Computed values

| Compound | Symmetry | Case | Functional | Result |
|---|---|---|---|---|
| ScPd2Ga | P63/mmc | (10-10) surface, 3.7 Å film | r2SCAN+SOC | density of states within about 0.2 eV of the Fermi level 0.629 states/eV per atom |
| MgPtAs(110) surface | F4̄3m | t_film = 8.6 Å | vdW-DF-cx | density of states within about 0.2 eV of the Fermi level 0.382 states/eV per atom |
| Ni2InGa2 | P-3m1 | (10-10) surface, 11.0 Å film | LDA | density of states within about 0.2 eV of the Fermi level 0.468 states/eV per atom |
| LaAuInGa₂ | - | (100)-oriented film, t_film ≈ 9 Å, surface ∥ parent {100}_tet, Sn replacing the outermost Ga | PBEsol | density of states within about 0.2 eV of the Fermi level 0.416 states/eV per atom |
| ordered ScAs₀.₅Sb₀.₅ | R3̄m | - | r2SCAN | density of states within about 0.2 eV of the Fermi level 0.151 states/eV per atom; mean Fermi velocity 6.665 10⁵ m/s |
| PdNi(001) surface | C2/m | t_film = 8.6 Å | r2SCAN | density of states within about 0.2 eV of the Fermi level 0.853 states/eV per atom; spin polarisation near the Fermi level -68.43 %; largest spin moment on one atom 0.978 μB |
| MnO2 | - | (001) film, about 10 Å thick, with Se for the outermost O | PBEsol | density of states within about 0.2 eV of the Fermi level 0.435 states/eV per atom; spin polarisation near the Fermi level -2.53 %; largest spin moment on one atom 2.577 μB |
| PtPd₆Au₂ | C2/m | - | HSE06 | density of states within about 0.2 eV of the Fermi level 0.924 states/eV per atom |